With GGA-PBEsol, we obtain for Ga3FeO6 (gallium iron oxide) (R3) (remark: doubtful) a Fe2O3–Ga2O3 mixing energy (R-3c endmembers as reference) of 52.58 meV atom⁻¹.